| formula | space group | method | mean bond length at the Sr site for 8-fold coordination [Å] | mean bond length at the Pb site for 8-fold coordination [Å] |
|---|---|---|---|---|
| Sr2PbBaHF7 | Pm | PBEsol | 2.523 | 2.569 |